Formula & Symmetry & observed & Functional & Static birefringence Δn (IPA) & Zero-frequency IPA refractive index n(0) \\
\hline
trigonal Ga₄Se₅Zn & P3̄m1 & - & r2SCAN with independent particles and HSE06's gap, at long wavelengths & 0.005 & 2.68 \\
triclinic Br₄Cl₂H₈Mg₂O₈Zn₃ & P1̄ & - & r2SCAN+rVV10 with independent particles and HSE06's gap, at long wavelengths & 0.826 & 1.95 \\
tetragonal MgO₄TiV & P4₁22 & - & r2SCAN+U with independent particles and r2SCAN+U's gap, at long wavelengths & 0.022 & 2.63 \\
hexagonal indium monosulfide & P6₃/mmc & - & r2SCAN+rVV10 with independent particles and HSE06's gap, at long wavelengths & 0.128 & 2.55 \\
monoclinic Ca₂Hf₅O₁₂ & C2 & - & r2SCAN with independent particles and HSE06's gap, at long wavelengths & 0.118 & 1.97 \\
monoclinic CuSbSeTe & P2₁/m & - & r2SCAN with independent particles and HSE06's gap, at long wavelengths & 0.604 & 3.85 \\
monoclinic mercurous molybdate & P2₁/c & - & r2SCAN with independent particles and HSE06's gap, at long wavelengths & 0.221 & 2.12 \\
orthorhombic germanium monotelluride & - & GeTe (R3m): refractive index = 6 (polycrystal, 298 K, zero-frequency limit, electronic part only) & r2SCAN+rVV10 with independent particles and HSE06's gap, at long wavelengths & 0.506 & 6.87 \\
orthorhombic DyN₃W & Pna2₁ & - & r2SCAN with independent particles and G0W0's gap, at long wavelengths & 0.202 & 3.30 \\
trigonal Cl₈S₁₄Sn₄W₇ & P3 & - & r2SCAN+rVV10 with independent particles and HSE06's gap, at long wavelengths & 0.480 & 2.71 \\
monoclinic BeS₄SiTl₂ & C2 & - & r2SCAN with independent particles and HSE06's gap, at long wavelengths & 0.077 & 2.38 \\
monoclinic titanium sesquioxide & C2/c & - & r2SCAN+U with independent particles and r2SCAN+U's gap, at long wavelengths & 0.108 & 2.62 \\